Computed values

| formula | symmetry | functional | enthalpy of formation [eV atom⁻¹] |
|---|---|---|---|
| RuIn2 | Fddd | MS1 | 0.02 |